Simulation summary

Compound, Case, Method, Remark, Shift of the electron barrier (doped less clean) [eV]
C_Si at the WSi2(110)/Si(111) interface, sheet concentration of 1.95×10¹⁴ atoms/cm², hybrid DFT (HSE06), a lone dopant may differ; an idealized interface; the same calculation in r2SCAN failed its lab check, 0.44
C_Ge at the NiGe(010)/Ge(001) interface, sheet concentration of 0.78×10¹⁴ atoms/cm², DFT (r2SCAN), the Fermi level reaches a band edge; an idealized interface; this method failed its lab check, 0.00
Mg dopant on the interfacial Ga site of the NiAl(001)/GaAs(001) contact, sheet concentration of 1.56×10¹⁴ atoms/cm², hybrid DFT (HSE06), a coarse k-mesh; a lone dopant may differ; an idealized interface; the same calculation in r2SCAN failed its lab check on Si and Ge, 0.09
interstitial F at the TiN(111)/4H-SiC(0001) interface, sheet concentration of 3.05×10¹⁴ atoms/cm², hybrid DFT (HSE06), an idealized interface; the same calculation in r2SCAN failed its lab check on Si and Ge, 0.53